Ce2Mn2C3 [C2/m] by r2SCAN => states at the Fermi level 0.50 per eV per atom
orthorhombic Zn3Au2Ag [Cmmm] by r2SCAN => states at the Fermi level 0.22 per eV per atom
orthorhombic SnLa2Si [Amm2] by r2SCAN => states at the Fermi level 0.71 per eV per atom
tetragonal Pd3CaBa2Sb4 [P-4m2] by r²SCAN+rVV10 => states at the Fermi level 0.42 per eV per atom
rhombohedral Co4ZrHf3 [R-3m] by r2SCAN => states at the Fermi level 0.40 per eV per atom
YCoRuP2 [I-4m2] by r2SCAN => states at the Fermi level 0.41 per eV per atom
orthorhombic AmAuRaSe3 [Cmcm] by r²SCAN+rVV10 => states at the Fermi level 0.57 per eV per atom
monoclinic In7Ag4Ba3 [C2/m] by r2SCAN => states at the Fermi level 0.54 per eV per atom
tetragonal Al4Ga3InSr2 [P-4m2] by r2SCAN => states at the Fermi level 0.23 per eV per atom
monoclinic Ti8S3 [C2/m] by r2SCAN => states at the Fermi level 0.74 per eV per atom
monoclinic Zn11PdMg17 [Cm] by r2SCAN => states at the Fermi level 0.30 per eV per atom
monoclinic FeNi2Te6 [C2/m] by r²SCAN+rVV10 => states at the Fermi level 0.43 per eV per atom
orthorhombic In3HgNa2 [Pmm2] by r2SCAN => states at the Fermi level 0.32 per eV per atom
orthorhombic Ir3MgSc2 [Cmmm] by r2SCAN => states at the Fermi level 0.31 per eV per atom
rhombohedral Np3MnK4Te8 [R-3m] by r²SCAN+rVV10 => states at the Fermi level 0.15 per eV per atom
hexagonal VSnSe2 [P63/mmc] by r2SCAN => states at the Fermi level 0.42 per eV per atom
ScTi5Ga6 [C2/m] by r2SCAN => states at the Fermi level 0.59 per eV per atom
tetragonal Ga5MoHf2 [I4/mmm] by r2SCAN => states at the Fermi level 0.46 per eV per atom
La3P [Pnma] by r²SCAN+rVV10 => states at the Fermi level 0.78 per eV per atom
orthorhombic ZnCu2NiY [Imm2] by r2SCAN => states at the Fermi level 0.52 per eV per atom
tetragonal Al3CuRh2 [P4/mmm] by r2SCAN => states at the Fermi level 0.22 per eV per atom
hexagonal ZnLa2Si3 [P-6m2] by r2SCAN => states at the Fermi level 0.20 per eV per atom
tetragonal Sn2In2Au7Ag [I4/mmm] by r2SCAN => states at the Fermi level 0.35 per eV per atom
monoclinic HfSc2K3Te6 [C2/m] by r²SCAN+rVV10 => states at the Fermi level 0.44 per eV per atom